Relaxed structures from a DFT study of Al(CH3)F adsorbed on Al-terminated Ni2Al3(10-11)

They can include metastable forms and reference structures, such as a clean host or a free molecule. Learned potentials proposed many of the starting structures, and made any amorphous part.

A slab (Al61CFH3Ni30), relaxed in rev-vdW-DF2 with the first 50 atoms held:
96
Lattice="11.7163 0 0 -5.5533 10.3166 0 0 0 25" pbc="T T F"
Al 5.361 1.13 6
Al 1.908 3.193 6
Al -1.546 5.256 6
Al 6.716 7.32 6
Al 3.262 9.383 6
Al 2.685 0.572 6.107
Al 8.154 1.882 6.054
Al -0.769 2.635 6.107
Al 4.7 3.946 6.054
Al 7.493 4.698 6.107
Al 1.246 6.009 6.054
Al 4.039 6.762 6.107
Al -2.208 8.072 6.054
Al 0.585 8.825 6.107
Al 6.055 10.136 6.054
Ni 9.837 0.777 7.418
Ni 6.383 2.841 7.418
Ni 2.929 4.904 7.418
Ni -0.524 6.967 7.418
Ni -3.978 9.031 7.418
Ni 7.162 0.221 7.528
Ni 3.708 2.284 7.528
Ni 0.254 4.348 7.528
Ni -3.2 6.411 7.528
Ni 5.063 8.474 7.528
Al 2.598 0.427 8.839
Al -0.856 2.49 8.839
Al 7.407 4.553 8.839
Al 3.953 6.617 8.839
Al 0.499 8.68 8.839
Al 5.391 1.179 8.892
Al 8.184 1.932 8.946
Al 1.937 3.243 8.892
Al 4.73 3.995 8.946
Al -1.517 5.306 8.892
Al 1.276 6.059 8.946
Al 6.746 7.369 8.892
Al -2.178 8.122 8.946
Al 3.292 9.433 8.892
Al 6.085 10.185 8.946
Ni 7.074 0.074 10.257
Ni 3.62 2.138 10.257
Ni 0.166 4.201 10.257
Ni -3.287 6.264 10.257
Ni 4.975 8.328 10.257
Ni 0.945 1.582 10.366
Ni 9.207 3.645 10.366
Ni 5.753 5.708 10.366
Ni 2.299 7.771 10.366
Ni -1.155 9.835 10.366
Al 8.099 1.797 11.637
Al 4.652 3.856 11.636
Al 1.182 5.931 11.639
Al 6.016 10.042 11.64
Al 2.605 0.443 11.706
Al -0.847 2.503 11.698
Al 7.432 4.596 11.736
Al 3.96 6.63 11.698
Al -2.266 7.974 11.671
Al 0.51 8.694 11.706
Al 5.412 1.214 11.768
Al 1.958 3.286 11.765
Al -1.494 5.336 11.806
Al 6.761 7.403 11.806
Al 3.32 9.472 11.766
Ni 0.824 1.413 13.183
Ni 9.089 3.459 13.162
Ni 5.644 5.516 13.161
Ni 2.208 7.585 13.183
Ni -1.251 9.673 13.178
Ni 9.899 0.851 13.265
Ni 6.421 2.903 13.256
Ni 2.965 4.993 13.264
Ni -0.491 7.069 13.271
Ni -3.905 9.108 13.271
Al 8.002 1.605 14.413
Al -0.749 2.72 14.446
Al 4.528 3.68 14.412
Al 1.056 5.748 14.407
Al 4.104 6.82 14.446
Al 5.915 9.844 14.408
Al 2.711 0.655 14.455
Al 5.349 1.108 14.479
Al 1.876 3.188 14.462
Al 7.469 4.659 14.533
Al -1.609 5.245 14.546
Al 6.734 7.259 14.545
Al 0.646 8.887 14.455
Al 3.272 9.353 14.462
Al -2.255 7.993 14.572
F -2.322 7.884 16.411
Al -3.296 6.249 16.479
C 8.23 5.912 18.404
H 7.661 4.99 18.593
H -2.498 5.806 18.878
H 7.705 6.745 18.897

A slab (Al61CFH3Ni30), relaxed in rev-vdW-DF2 with the first 50 atoms held:
96
Lattice="11.7163 0 0 -5.5533 10.3166 0 0 0 25" pbc="T T F"
Al 5.361 1.13 6
Al 1.908 3.193 6
Al -1.546 5.256 6
Al 6.716 7.32 6
Al 3.262 9.383 6
Al 2.685 0.572 6.107
Al 8.154 1.882 6.054
Al -0.769 2.635 6.107
Al 4.7 3.946 6.054
Al 7.493 4.698 6.107
Al 1.246 6.009 6.054
Al 4.039 6.762 6.107
Al -2.208 8.072 6.054
Al 0.585 8.825 6.107
Al 6.055 10.136 6.054
Ni 9.837 0.777 7.418
Ni 6.383 2.841 7.418
Ni 2.929 4.904 7.418
Ni -0.524 6.967 7.418
Ni -3.978 9.031 7.418
Ni 7.162 0.221 7.528
Ni 3.708 2.284 7.528
Ni 0.254 4.348 7.528
Ni -3.2 6.411 7.528
Ni 5.063 8.474 7.528
Al 2.598 0.427 8.839
Al -0.856 2.49 8.839
Al 7.407 4.553 8.839
Al 3.953 6.617 8.839
Al 0.499 8.68 8.839
Al 5.391 1.179 8.892
Al 8.184 1.932 8.946
Al 1.937 3.243 8.892
Al 4.73 3.995 8.946
Al -1.517 5.306 8.892
Al 1.276 6.059 8.946
Al 6.746 7.369 8.892
Al -2.178 8.122 8.946
Al 3.292 9.433 8.892
Al 6.085 10.185 8.946
Ni 7.074 0.074 10.257
Ni 3.62 2.138 10.257
Ni 0.166 4.201 10.257
Ni -3.287 6.264 10.257
Ni 4.975 8.328 10.257
Ni 0.945 1.582 10.366
Ni 9.207 3.645 10.366
Ni 5.753 5.708 10.366
Ni 2.299 7.771 10.366
Ni -1.155 9.835 10.366
Al 8.11 1.791 11.648
Al 4.641 3.881 11.643
Al -2.235 7.986 11.638
Al 6.003 10.054 11.639
Al 2.617 0.449 11.704
Al -0.837 2.521 11.728
Al 7.415 4.574 11.705
Al 1.185 5.906 11.662
Al 3.975 6.65 11.733
Al 5.407 1.244 11.754
Al 1.97 3.278 11.762
Al -1.504 5.348 11.761
Al 6.787 7.412 11.76
Al 0.522 8.735 11.761
Al 3.315 9.455 11.799
Ni 2.174 7.579 13.106
Ni 0.837 1.394 13.188
Ni 6.432 2.953 13.25
Ni 9.091 3.449 13.206
Ni 5.643 5.535 13.217
Ni -3.898 9.12 13.245
Ni -1.266 9.659 13.203
Ni 9.888 0.85 13.279
Ni 2.954 4.998 13.278
Ni -0.453 7.018 13.261
Al 5.378 1.112 14.443
Al 7.973 1.593 14.419
Al 1.843 3.207 14.446
Al 4.511 3.661 14.405
Al 7.559 4.797 14.45
Al -1.493 5.2 14.443
Al -2.36 7.769 14.401
Al 5.903 9.845 14.4
Al 2.736 0.669 14.453
Al -0.75 2.654 14.499
Al 4.045 6.838 14.514
Al 6.696 7.327 14.452
Al 3.224 9.33 14.527
Al 1.153 5.839 14.6
Al 0.542 8.833 14.605
F 1.486 6.269 16.374
Al 2.055 8.037 16.604
C 2.345 8.21 18.538
H 2.653 9.233 18.801
H 3.13 7.52 18.883
H 1.422 7.977 19.093

A slab (Al61CFH3Ni30), relaxed in rev-vdW-DF2 with the first 50 atoms held:
96
Lattice="11.7163 0 0 -5.5533 10.3166 0 0 0 25" pbc="T T F"
Al 5.361 1.13 6
Al 1.908 3.193 6
Al -1.546 5.256 6
Al 6.716 7.32 6
Al 3.262 9.383 6
Al 2.685 0.572 6.107
Al 8.154 1.882 6.054
Al -0.769 2.635 6.107
Al 4.7 3.946 6.054
Al 7.493 4.698 6.107
Al 1.246 6.009 6.054
Al 4.039 6.762 6.107
Al -2.208 8.072 6.054
Al 0.585 8.825 6.107
Al 6.055 10.136 6.054
Ni 9.837 0.777 7.418
Ni 6.383 2.841 7.418
Ni 2.929 4.904 7.418
Ni -0.524 6.967 7.418
Ni -3.978 9.031 7.418
Ni 7.162 0.221 7.528
Ni 3.708 2.284 7.528
Ni 0.254 4.348 7.528
Ni -3.2 6.411 7.528
Ni 5.063 8.474 7.528
Al 2.598 0.427 8.839
Al -0.856 2.49 8.839
Al 7.407 4.553 8.839
Al 3.953 6.617 8.839
Al 0.499 8.68 8.839
Al 5.391 1.179 8.892
Al 8.184 1.932 8.946
Al 1.937 3.243 8.892
Al 4.73 3.995 8.946
Al -1.517 5.306 8.892
Al 1.276 6.059 8.946
Al 6.746 7.369 8.892
Al -2.178 8.122 8.946
Al 3.292 9.433 8.892
Al 6.085 10.185 8.946
Ni 7.074 0.074 10.257
Ni 3.62 2.138 10.257
Ni 0.166 4.201 10.257
Ni -3.287 6.264 10.257
Ni 4.975 8.328 10.257
Ni 0.945 1.582 10.366
Ni 9.207 3.645 10.366
Ni 5.753 5.708 10.366
Ni 2.299 7.771 10.366
Ni -1.155 9.835 10.366
Al 8.104 1.808 11.645
Al 4.656 3.857 11.627
Al 1.191 5.925 11.646
Al 6.003 10.048 11.633
Al 2.611 0.442 11.692
Al -0.847 2.513 11.713
Al 3.97 6.64 11.704
Al -2.262 7.97 11.69
Al 0.503 8.689 11.709
Al 5.413 1.212 11.764
Al 1.965 3.283 11.762
Al 7.446 4.612 11.774
Al -1.49 5.345 11.792
Al 6.768 7.418 11.755
Al 3.312 9.477 11.757
Ni 9.887 0.838 13.25
Ni 0.839 1.395 13.164
Ni 6.418 2.902 13.249
Ni 9.102 3.479 13.24
Ni 2.979 4.988 13.245
Ni 5.643 5.512 13.165
Ni 2.21 7.601 13.171
Ni -3.917 9.12 13.22
Ni -1.262 9.661 13.197
Ni -0.489 7.044 13.288
Al 2.715 0.66 14.448
Al 8.003 1.608 14.423
Al 4.511 3.659 14.404
Al 1.135 5.811 14.431
Al 6.736 7.285 14.448
Al 5.926 9.854 14.411
Al 5.355 1.1 14.466
Al -0.749 2.621 14.468
Al 1.833 3.212 14.461
Al 4.099 6.802 14.463
Al 0.632 8.873 14.464
Al 3.277 9.347 14.457
Al 7.404 4.619 14.626
Al -1.465 5.197 14.565
Al -2.32 7.936 14.573
F -1.677 5.305 16.437
Al -3.293 6.224 16.467
C 7.994 6.658 18.335
H 7.032 7.189 18.404
H -2.947 7.298 18.782
H 7.919 5.74 18.939
